- gallium orthotantalate (GaTaO4) [#30], Cr_Ga: derived from HSE06, and from the study of a defect (r²SCAN, against HSE06's band edges) distance of Cr's acceptor level from the nearer band edge 0.39 eV